Calculated properties

cubic Y2O3 in Ia-3, interstitial W / r2SCAN with HSE06 band edges (remark: a lower state may be missing; a further charge may be stable) / most positive stable charge state: 6 e / q_min (lowest stable charge state): 0.00 e
N on O's site in amorphous InGaZnO4 (cooled at 3 K/ps), at an O site originally bonded to Ga at 1.89 Å, Ga at 1.89 Å, Ga at 1.92 Å / DFT-HSE06 (remark: a learned potential made the glass; not checked against measurements, and a related check on crystals missed; one site in one model; includes a lasting rearrangement of the glass) / charge-state transition level (+/−) referenced to the VBM: 1.75 eV